First-principles data

Within PBEsol+D3(BJ), a fluorine-on-oxygen substitution (F_{O}) (site 1 of 5) in Mg2O5Zn3 in R3m (20% F) is found to have a calculated occupied-unoccupied gap of 0.000 eV.
A chlorine-on-tellurium substitution (Cl_{Te}) (site 3 of 5) in Sb2Sn2Te5 in Cm (1 in 20) was studied in PBEsol, where its calculated occupied-unoccupied gap equals 0.000 eV.
Fe substituting for Ga (site 1 of 4) in InGa4AlP6 in P3m1 (1 in 12) was studied in optB88-vdW (remark: doubtful: the moment doesn't fit the electron count, so bands are partly filled on this k-mesh), where its calculated occupied-unoccupied gap equals 0.000 eV.
A silver-on-gold substitution (Ag_{Au}) (2-fold site) in Au2P3 in C2/m (1 in 12) was studied in PBE, where its calculated occupied-unoccupied gap equals 0.000 eV.
A tellurium-on-antimony substitution (Te_{Sb}) (site 5 of 5) in Al4As3Ga4Sb5 in P1 (1 in 10) was studied in PBE+D3(BJ), where its calculated occupied-unoccupied gap equals 0.000 eV.
Within PBE+D3(BJ), a phosphorus-on-selenium substitution (P_{Se}) (site 1 of 3) in Hf2Se6Zr in P-3m1 (1 in 24) is found to have a calculated occupied-unoccupied gap of 0.000 eV.
A neutral arsenic-on-phosphorus antisite (As_{P}) (site 1 of 2) in As3Ga6P2Sb in P3m1 (36-atom cell) was studied in PBEsol, where its calculated occupied-unoccupied gap equals 0.000 eV.
A neutral Ge vacancy (site 3 of 5) in Ge4Si in Imm2 (30-atom cell) was studied in PBEsol, where its calculated occupied-unoccupied gap equals 0.000 eV.
A neutral Se-on-S antisite (site 2 of 2) in Sn6S3SeTe2 in P-1 (24-atom cell) was studied in LDA, where its calculated occupied-unoccupied gap equals 0.000 eV.
Within LDA, Sb substituting for Se in Zn3Se2S in Imm2 (25% Sb) is found to have a calculated occupied-unoccupied gap of 0.000 eV.
A neutral Si-on-Ge antisite (site 2 of 4) in SnSi3Ge4 in Cm (32-atom cell) was studied in PBE, where its calculated occupied-unoccupied gap equals 0.060 eV.
A tellurium-on-bismuth substitution (Te_{Bi}) in BiGa2Sb in I-42d (1 in 8) was studied in PBEsol+D3, where its calculated occupied-unoccupied gap equals 0.000 eV.
Within LDA, In3GaAl2As6 in P3m1 is found to have a calculated occupied-unoccupied gap of 0.000 eV.
A carbon-on-nitrogen substitution (C_{N}) in wurtzite indium(III) nitride (1 in 18) was studied in PBE+D3(BJ), where its calculated occupied-unoccupied gap equals 0.000 eV.
H substituting for O (site 1 of 4) in LaYNb2O8 in C2 (6.25% H) was studied in HSE06@PBE (remark: doubtful), where its calculated occupied-unoccupied gap equals 1.317 eV, its net magnetic moment of the simulation cell (spin only) equals 1 Bohr magnetons and its largest atomic spin magnetic moment equals 0.448 Bohr magnetons.
Within r2SCAN+D3(BJ), the neutral gallium vacancy (V_{Ga}) (site 2 of 4) in Ga4SeTe3 in P3m1 (32-atom cell) is found to have a calculated occupied-unoccupied gap of 0.000 eV.
Within PBEsol, a neutral tin-on-sulfur antisite (Sn_{S}) in Ge2SSe3Sn2 in R3m (32-atom cell) is found to have a calculated occupied-unoccupied gap of 0.000 eV.
Within PBEsol, a neutral P-on-Nb antisite in NbP in I41md (36-atom cell) is found to have a calculated occupied-unoccupied gap of 0.000 eV.
A phosphorus-on-sulfur substitution (P_{S}) (site 5 of 5) in S5Se3Sn4 in P1 (1 in 10) was studied in HSE03 (remark: doubtful: the step to a band edge, which was taken from another method's bands, may not hold here), where its calculated occupied-unoccupied gap equals 0.000 eV.
Pd substituting for Co in VCoSi in F-43m (12.5% Pd) was studied in B3LYP, where its calculated occupied-unoccupied gap equals 0.000 eV.
Y3Sc2Al2N7 in R3m was studied in PBE, where its calculated occupied-unoccupied gap equals 0.184 eV.